DFT results

Q: What does HSE06 (partly with r2SCAN force constants) + T-matrix and Boltzmann transport give for substitutional W on the Si site in zincblende SiC (charge +1, 1 unpaired electron, no free-carrier scattering) (remark: the same calculation in r2SCAN missed its lab check on dopants that give free carriers; the defect's scattering is probably a little low; leaves out scattering by the defect's spin or reorientation; rough, as it's largely extrapolated to long waves; from a small supercell, whose images affect the defect strongly; the force constants are rough)?
A: The lattice part of the thermal conductivity at 300 K with 1 × 10²¹ defects per cm³ is 43.2 W/(m K).